| compound | symmetry | theory | magnetization M [Bohr magnetons per atom] |
|---|---|---|---|
| La2Cu | Cmcm | r2SCAN | 0.00 |
| Ba3Ir2O7 | I4/mmm | r2SCAN | 0.00 |
| Tl3CdPu2S6 | C2/m | r2SCAN+rVV10 | 0.00 |
| Li2CoI4 | I-42m | r2SCAN+U+rVV10 | 0.00 |
| Na3Ac2USe6 | C2/m | r2SCAN+rVV10 | 0.25 |
| La2ScIn | P21/m | r2SCAN | 0.00 |
| Ta4NbMn | P4/mmm | r2SCAN | 0.00 |
| CrN | Pmmn | r2SCAN | 0.00 |